Simulation summary

1. BaAu$_2$Se$_2$ in I4$_1$/amd, (001) surface plane, terminated by a half layer of Au over Se, from the bulk band edges: r2SCAN+rVV10 electron affinity 3.03 eV
2. Rb$_2$MnTe$_2$ in Ibam, (110) surface plane, terminated by Rb over Te, from the bulk band edges: r2SCAN+rVV10 ionization potential 3.13 eV
3. magnesium oxide (MgO), fluorine-boron pair (F$_\text{O}$–B$_\text{Mg}$): PBE0 (remark: B_Mg–F_O can rearrange into a lower defect) binding energy (positive if they attract) (B_Mg(+1) + F_O(+1) → B_Mg–F_O(+2)) 0.36 eV, binding energy (positive if they attract) (B_Mg(0) + F_O(+1) → B_Mg–F_O(+1)) 0.85 eV, binding energy (positive if they attract) (B_Mg(-1) + F_O(+1) → B_Mg–F_O(0)) 1.53 eV
4. UP2S7 in Fddd, (111) slab, top layer a half layer of S, then a half layer of S and S: r2SCAN+rVV10 outer atoms move out from slab middle (S) -0.22 Å
5. pyrochlore Nd$_2$Pt$_2$O$_7$, (100) surface plane, terminated by a half layer of Nd$_2$Pt$_2$ over O, from the bulk band edges: r2SCAN (remark: 4f levels left out) ionization potential 3.64 eV
6. gallium nitride (GaN), germanium-iron pair (Ge$_\text{Ga}$–Fe$_\text{Ga}$): r2SCAN transition level above valence band (+1/0) 1.98 eV
7. Si in Fd-3m, In migration by the interstitial mechanism, diamond-cubic, charge +1: HSE06 migration barrier (in all three dimensions) 1.26 eV
8. Sb$_3$AsS$_6$ in Pmc2$_1$: r2SCAN+rVV10 energy above hull 20 meV/atom, cohesive energy 3.25 eV/atom, density 4.38 g/cm³, formation energy with spin-orbit coupling -0.254 eV/atom